Simulation summary

Calculations on a freestanding 0.79-nm-thick (100)-oriented thin film of PtAl$_2$ intermetallic [Fm$\bar{3}$m, #225] (thickness 5 atomic layers, two Al-terminated surfaces, T = 300 K, I ∥ [001]) with PBEsol on rescaled r2SCAN geometries (remark: not checked against measurements) yield a ballistic conductance per width of 8.68 G₀/nm, a ballistic conductance per cross-sectional area of 0.855 ×10¹⁵ S/m², a ratio to the bulk's ballistic conductance per area of 0.927 and a ratio to the bulk's conductivity (at the same constant relaxation time) of 0.797. With RPBE on rescaled r2SCAN geometries, we obtain for a free-standing 1.99 nm thick (001) film of Al3Hf [I4/mmm] (D022 structure, 9 atomic layers, both faces Al-terminated, 300 K, current along [010]) (remark: not checked against measurements) a ballistic conductance per width of 11.7 G₀/nm, a ballistic conductance per cross-sectional area of 0.449 ×10¹⁵ S/m², a ratio to the bulk's ballistic conductance per area of 0.881 and a ratio to the bulk's conductivity (at the same constant relaxation time) of 0.668. With r2SCAN, we obtain for a freestanding 1.89-nm-thick (001)-oriented thin film of Pt$_2$Si (platinum silicide) [I4/mmm, #139] (thickness 13 atomic layers, two Si-terminated surfaces, T = 300 K, I ∥ [010]) (remark: not checked against measurements) a ballistic conductance per width (Fermi level shifted by -0.2 eV) of 10.4 G₀/nm, a ballistic conductance per width (Fermi level shifted by -0.1 eV) of 9.89 G₀/nm, a ballistic conductance per width (Fermi level shifted by +0.1 eV) of 10.1 G₀/nm and a ballistic conductance per width (Fermi level shifted by +0.2 eV) of 9.82 G₀/nm. With PBEsol + non-self-consistent spin-orbit coupling on rescaled r2SCAN geometries, we obtain for a freestanding 5-nm-thick (111)-oriented thin film of Au [Fm$\bar{3}$m, #225] (21-layer slab at 300 K, current in the [1$\bar{2}$1] direction) (remark: not checked against measurements) a ballistic conductance per width (Fermi level shifted by -0.2 eV) of 52.7 G₀/nm, a ballistic conductance per width (Fermi level shifted by -0.1 eV) of 53.3 G₀/nm, a ballistic conductance per width (Fermi level shifted by +0.1 eV) of 54.3 G₀/nm and a ballistic conductance per width (Fermi level shifted by +0.2 eV) of 54.5 G₀/nm.